{"compound": "gaseous Ti(C11H21Si2)2(NH2) (C11H21Si2 has SMILES C[Si](C)(C)c1cc[c-]([Si](C)(C)C)c1)", "system": "from the solid, SG P21/c, 4 formula units in the primitive cell", "method": "r2SCAN on an unrelaxed geometry taken from a crystal", "E(S = 3/2) − E(S = 1/2) [kJ/mol]": 338}